Crystal	Symmetry	Case	Method	Remark	Result	experiment
orthorhombic WTi2Ge2Si4	C222, No. 21	-	PBEsol	-	average DOS within approximately ±0.2 eV of the Fermi level 0.286 states/eV per atom; Voigt–Reuss–Hill shear modulus 136.3 GPa; VRH-averaged elastic modulus E 322.3 GPa; VRH Poisson's ratio 0.182; polycrystalline longitudinal sound velocity 7.070 km/s; vt (polycrystal) 4.407 km/s	-
AgCuBr6	P312	-	HSE06	-	average DOS within approximately ±0.2 eV of the Fermi level 0.759 states/eV per atom	-
LiIrIn2	Fm-3m	-	MS2	-	average DOS within approximately ±0.2 eV of the Fermi level 0.359 states/eV per atom; mean carrier speed at the Fermi energy 9.072 10⁵ m/s	-
cubic LiCu	Pm-3m, No. 221	-	HSE12s+SOC	-	average DOS within approximately ±0.2 eV of the Fermi level 0.258 states/eV per atom	-
orthorhombic AlAg2Eu2	Immm, No. 71	-	r2SCAN	-	average DOS within approximately ±0.2 eV of the Fermi level 0.885 states/eV per atom; spin polarization near EF 38.02 %; Voigt–Reuss–Hill shear modulus 21.22 GPa; VRH-averaged elastic modulus E 55.68 GPa; maximum atom-resolved spin moment 6.931 Bohr magnetons; VRH Poisson's ratio 0.312	-
tetragonal Zn2AgTa	P4mm, No. 99	-	vdW-DF2	-	average DOS within approximately ±0.2 eV of the Fermi level 0.348 states/eV per atom; mean carrier speed at the Fermi energy 6.373 10⁵ m/s	-
TiAl3-type InPd3	-	+2.25% axial strain in the [110] direction	HSE06	-	average DOS within approximately ±0.2 eV of the Fermi level 0.263 states/eV per atom; mean carrier speed at the Fermi energy 9.537 10⁵ m/s; energy relative to the unstrained structure 2.173 meV/atom; uniaxial stress (+ tensile, − compressive) 1.788 GPa	-
orthorhombic W5Ta	Cmmm, No. 65	-	AM05	-	average DOS within approximately ±0.2 eV of the Fermi level 0.371 states/eV per atom	-
hexagonal ZnTa5	P-62m, No. 189	-	PBEsol	-	average DOS within approximately ±0.2 eV of the Fermi level 1.325 states/eV per atom; orientationally averaged unscreened plasma frequency 4.057 eV; intraband plasma energy for polarisation parallel to the basal plane 4.170 eV; c-axis Drude plasma frequency 3.821 eV; orientation-averaged ρλ product 8.452 10⁻¹⁶ Ω m²; in-plane ρ0 × λ (⊥ c) 8.433 10⁻¹⁶ Ω m²	-
tetragonal MnSr2O4	I4/mmm, No. 139	-	PBEsol	not the ground state	average DOS within approximately ±0.2 eV of the Fermi level 0.187 states/eV per atom; spin polarization near EF 99.87 %; maximum atom-resolved spin moment 2.432 Bohr magnetons	ordered moment 2.42 μB (K2NiF4 type, for Mn, along c, neutron diffraction)
tetragonal ZnY5	P4/mmm, No. 123	-	PBEsol	-	average DOS within approximately ±0.2 eV of the Fermi level 1.304 states/eV per atom; Voigt–Reuss–Hill shear modulus 27.91 GPa; VRH-averaged elastic modulus E 69.65 GPa; C11 82.28 GPa; C12 24.93 GPa; C13 33.03 GPa	-
trigonal dihafnium nitride	P-3m1, No. 164	-	LDA	-	average DOS within approximately ±0.2 eV of the Fermi level 0.836 states/eV per atom; mean carrier speed at the Fermi energy 2.951 10⁵ m/s	-